| Formula | Space group | System | Functional | Chemical isomer shift of Ir relative to iridium metal [mm/s] |
|---|---|---|---|---|
| Ni₂IrGe | P4/mmm, no. 123 | 193Ir Mössbauer spectroscopy | r2SCAN | -0.08 |
| Sc3IrAg2 | Cmmm | 193Ir Mössbauer spectrum | r2SCAN | 1.91 |
| TaNiIr | C2/m, no. 12 | 193Ir Mössbauer spectroscopy | r2SCAN | 1.37 |
| LaCoIrSn₂ | P4/nmm, no. 129 | 193Ir Mössbauer spectroscopy | r2SCAN | -0.70 |
| Ni₈Ir₂Ge | C2/m, no. 12 | 193Ir Mössbauer spectroscopy | r2SCAN | 0.81 |
| WIrZn | P4/nmm, no. 129 | 193Ir Mössbauer spectroscopy | r2SCAN | 0.32 |
| Ir₃Si₇ | Im3̄m, no. 229 | 193Ir Mössbauer spectroscopy | r2SCAN | 0.57 |
| Rh₄IrAl₅ | P4/mmm, no. 123 | 193Ir Mössbauer spectroscopy | r2SCAN | -0.49 |
| SrIr₄SnP₂ | P4/mmm, no. 123 | 193Ir Mössbauer spectroscopy | r2SCAN | -0.54 |
| TaIr | P2₁/m, no. 11 | 193Ir Mössbauer spectroscopy | r2SCAN | 1.14 |
| CaLaIr₂Al | Imm2, no. 44 | 193Ir Mössbauer spectroscopy | r2SCAN | 1.36 |
| Rh₃Ir₂Pd | P4/mmm, no. 123 | 193Ir Mössbauer spectroscopy | r2SCAN | 0.55 |